{"compound": "CrGeTe2", "space_group": "Pnnm", "system": "ε_biax = -0.8% in the (001) plane", "method": "PBE", "computed band gap Eg [eV]": 0.00}